Computed values

According to SevenNet-0 (machine-learned potential), NiVBaP2 (I-4m2) (+0.8% isotropic strain within the (110) plane) has an energy relative to the unstrained cell of 1.088 meV/atom and a mean in-plane stress, positive in tension of 1.105 GPa. According to DFT-PBEsol, HfSiO4 (I41/amd) (+2% biaxial strain in the (100) plane) has an energy relative to the unstrained cell of 13.95 meV/atom and a mean in-plane stress, positive in tension of 9.965 GPa. At the mBEEF level, stishovite (SiO2) (ε_[100] = -3%, uniaxial) shows an energy relative to the unstrained cell of 8.254 meV/atom and a uniaxial stress, positive in tension of -10.98 GPa. At the r²SCAN+SOC level, Al4NP2Sb (P-4m2) (+0.8% isotropic strain within the (110) plane) shows an energy relative to the unstrained cell of 1.179 meV/atom and a mean in-plane stress, positive in tension of 1.218 GPa. At the DFT-PBEsol level, ordered Al0.25In0.75P (P-43m) (ε_[111] = -3%, uniaxial) shows an energy relative to the unstrained cell of 7.752 meV/atom and a uniaxial stress, positive in tension of -3.401 GPa. According to PET-OMat-S (machine-learned potential), Mo2Si3C5 (R3m) (-1% isotropic strain within the (0001) plane) has an energy relative to the unstrained cell of 3.099 meV/atom and a mean in-plane stress, positive in tension of -4.322 GPa. According to MS0, SrCO3 (R3m) (-2.25% isotropic strain within the (11-20) plane) has an energy relative to the unstrained cell of 5.659 meV/atom and a mean in-plane stress, positive in tension of -2.739 GPa. According to DFT-PBEsol, SnPb2MgS4 (P2/m) (ε_[100] = +1.2%, uniaxial) has an energy relative to the unstrained cell of 0.637 meV/atom and a uniaxial stress, positive in tension of 0.728 GPa. According to SevenNet-0 (machine-learned potential), CuPt-ordered Ga0.5Al0.5As (R3m) (+0.75% isotropic strain within the (0001) plane) has an energy relative to the unstrained cell of 1.039 meV/atom and a mean in-plane stress, positive in tension of 0.920 GPa. At the optPBE-vdW level, ZrSSe (P2_1/m) ((100) plane strained biaxially by +1.5%, remaining dimensions unchanged) shows an energy relative to the unstrained cell of 4.490 meV/atom and a mean in-plane stress, positive in tension of 1.933 GPa. According to DFT-r2SCAN, Al2RbCsS4 (C2) (ε_[010] = -1%, uniaxial) has an energy relative to the unstrained cell of 0.195 meV/atom and a uniaxial stress, positive in tension of -0.205 GPa. According to WC, InN (F-43m) (ε_[110] = -1%, uniaxial) has an energy relative to the unstrained cell of 0.642 meV/atom and a uniaxial stress, positive in tension of -1.287 GPa. According to DFT (LDA), NbHfZrN3 (P3m1) (-2.25% isotropic strain within the (0001) plane) (remark: doubtful) has an energy relative to the unstrained cell of 18.19 meV/atom. At the vdW-DF3-opt2 level, RbBrF2 (P6_3/mmc) (+2.25% [0001]/[1-100] shear strain) shows an energy relative to the unstrained cell of -0.089 meV/atom and a shear stress of -0.048 GPa. According to r²SCAN+D3(BJ)-ATM, CuBS2 (I-42d) (+2.25% biaxial strain in the (100) plane) has an energy relative to the unstrained cell of 8.162 meV/atom and a mean in-plane stress, positive in tension of 4.101 GPa. According to DFT (LDA), Sn4PtIr (P4/mmm) (+0.8% isotropic strain within the (001) plane) has an energy relative to the unstrained cell of 1.294 meV/atom and a mean in-plane stress, positive in tension of 1.360 GPa. According to DFT-r2SCAN, Zn2Ge2P3Sb (C2) (ε_[010] = -3.6%, uniaxial) has an energy relative to the unstrained cell of 7.523 meV/atom and a uniaxial stress, positive in tension of -2.969 GPa. According to PBEsol+D3(BJ), NaSbSe2 (R-3m) ((11-20) plane strained biaxially by +1.5%, remaining dimensions unchanged) has an energy relative to the unstrained cell of 3.485 meV/atom and a mean in-plane stress, positive in tension of 1.451 GPa. At the DFT (LDA) level, scheelite-type MoCaO4 (ε_[001] = +2%, uniaxial) shows an energy relative to the unstrained cell of 1.725 meV/atom and a uniaxial stress, positive in tension of 2.214 GPa. At the PET-OMat-S (machine-learned potential) level, AlGaScN3 (P3m1) (ε_[1-100] = -1%, uniaxial) shows an energy relative to the unstrained cell of 1.009 meV/atom and a uniaxial stress, positive in tension of -3.408 GPa. According to DFT-PBEsol, Cs3H2F (Immm) (+1.5% isotropic strain within the (001) plane) has an energy relative to the unstrained cell of 1.072 meV/atom and a mean in-plane stress, positive in tension of 0.390 GPa. At the r²SCAN+D3(BJ)+SOC level, TaTlK2Se4 (I-42m) (-3.6% isotropic strain within the (001) plane) shows an energy relative to the unstrained cell of 12.94 meV/atom and a mean in-plane stress, positive in tension of -2.003 GPa. According to DFT-r2SCAN, AuLaO2 (R-3m) (+0.5% isotropic strain within the (0001) plane) has an energy relative to the unstrained cell of 0.481 meV/atom and a mean in-plane stress, positive in tension of 0.789 GPa. According to rigid-ion Morse (force field), NiAs-type BaO (P63/mmc) (+1.2% uniaxial strain along [1-100]) has an energy relative to the unstrained cell of 0.510 meV/atom and a uniaxial stress, positive in tension of 0.656 GPa. According to TM, Be3CdS3Se (Pmm2) (ε_[100] = -3%, uniaxial) has an energy relative to the unstrained cell of 6.357 meV/atom and a uniaxial stress, positive in tension of -3.951 GPa. According to rVV10, ordered GaTe0.75Se0.25 (Pm) (+3% [100]/[010] shear strain) has an energy relative to the unstrained cell of 2.157 meV/atom and a shear stress of 0.763 GPa. At the GFN1-xTB (tight binding) level, GaAl5P5As (Cm) (+2% biaxial strain in the (001) plane) shows an energy relative to the unstrained cell of 7.160 meV/atom and a mean in-plane stress, positive in tension of 2.603 GPa. According to rev-vdW-DF2, CdI2-type HfS2 (+1% isotropic strain within the (0001) plane) has an energy relative to the unstrained cell of 2.121 meV/atom and a mean in-plane stress, positive in tension of 1.593 GPa. According to DFT-PBEsol, HgZn4SSe4 (R3m) (+1% biaxial strain in the (10-10) plane) has an energy relative to the unstrained cell of 1.514 meV/atom and a mean in-plane stress, positive in tension of 1.055 GPa. According to PBEsol+D3(BJ), wurtzite CdSe (P63mc) (-1% biaxial strain in the (10-10) plane) has an energy relative to the unstrained cell of 1.159 meV/atom and a mean in-plane stress, positive in tension of -0.655 GPa. According to DFT-r2SCAN, ZrMgNa2Se4 (P2/m) ((010) plane strained biaxially by +1%, remaining dimensions unchanged) has an energy relative to the unstrained cell of 1.469 meV/atom and a mean in-plane stress, positive in tension of 0.996 GPa. According to DFT-PBEsol, beta-BeO (+2.4% isotropic strain within the (001) plane) has an energy relative to the unstrained cell of 9.728 meV/atom and a mean in-plane stress, positive in tension of 9.458 GPa.